First-principles data

Calculations on the band of the Si-O stretch of OH bonded to Si (the higher in wavenumber of 2 such; 2 modes per cell) at the reacting site after the step O-H* + SiMe3(NC4H8) → O-SiMe2(NC4H8)* + CH4 on amorphous SiO2 with 4.1 OH per nm² (1.5 nm² cell) with r²SCAN+rVV10 (remark: not checked against measurements; one small patch, and a learned potential made the glass; the product may have lower forms) yield an integrated IR absorption intensity per cell, polarised along the surface normal of 130 km/mol.